- Ag2CuTaTe4 (P-42m): SevenNet-l3i5 (machine-learned potential) volume 32.5 Å³/atom
- BaCaPdGa (R3m): r2SCAN density of states within about 0.2 eV of the Fermi level 0.936 states/eV per atom, Drude plasma energy (mean over directions) 3.447 eV, Drude plasma energy (in the basal plane) 3.718 eV, Drude plasma energy (along c) 2.830 eV, resistivity times mean free path, ρλ (mean over directions) 18.74 10⁻¹⁶ Ω m², resistivity times mean free path, ρλ (in the basal plane) 15.71 10⁻¹⁶ Ω m²
- Zr2CN (I41/amd), on the lattice of Ti2CN: PBEsol phonon-limited resistivity at 300 K 6.2 μΩ cm
- AuLi2Zn (F-43m): PBEsol Poisson's ratio (Hill average) 0.348, elastic constant C11 117.3 GPa, elastic constant C12 19.53 GPa, elastic constant C13 62.61 GPa, elastic constant C33 74.76 GPa, elastic constant C44 48.74 GPa
- LuAlNb$_{2}$O$_{8}$ (Cm): HSE06 calculated smallest direct gap 5.170 eV
- ReO3-type TiF$_{3}$: PBEsol+U (remark: without LO-TO splitting) top optical phonon 525 cm-1
- anti-CdI2-type Ti$_{2}$O (P$\bar{3}$m1), shear strain of +1.5% between the [11$\bar{2}$0] and [1$\bar{1}$00] directions: BEEF-vdW lowest optical phonon at the zone centre (negative if imaginary) 154.8 cm⁻¹
- SiSe$_{2}$ (I$\bar{4}$2d): r2SCAN shear modulus (Hill average) 17.37 GPa, Young's modulus (Hill average) 42.22 GPa, elastic constant C11 48.35 GPa, elastic constant C12 -1.21 GPa, elastic constant C13 23.79 GPa
- RuCuAl (P4/nmm): HSE06 volume 12.9 Å³/atom
- La$_{2}$In$_{2}$TeSe$_{3}$ (Pm): PET-OMAD-S (machine-learned potential) bulk modulus 54 GPa
- NbGa (Cmcm), biaxially strained by -1% in the (010) plane: TM (remark: doubtful: the average over energy may be far from the value at the Fermi level itself, and can even change the other way) density of states within about 0.2 eV of the Fermi level 0.264 states/eV per atom
- Co2SbAsO2 (P21): r2SCAN hole mass (harmonic mean over directions) 2.410 m_e
- Sr$_{2}$CaMg$_{3}$ (P4/mmm): SevenNet-0 (machine-learned potential) elastic constant C44 13.61 GPa, Poisson's ratio (Hill average) 0.306, longitudinal speed of sound in a polycrystal 3.759 km/s, transverse speed of sound in a polycrystal 1.986 km/s, elastic Debye temperature 202.1 K
- ordered PbSe$_{0.8}$Te$_{0.2}$ (C2/m), uniaxial ε_[001] = +1.5%, ε$_{⊥}$ = 0: PBEsol energy relative to the unstrained cell 1.483 meV/atom, uniaxial stress, positive in tension 1.073 GPa
- SnZn$_{3}$Se$_{2}$STe (Cm): HSE06 calculated smallest direct gap 2.148 eV
- Cs$_{2}$Sn$_{2}$PSb (P3m1): PBEsol bulk modulus 25 GPa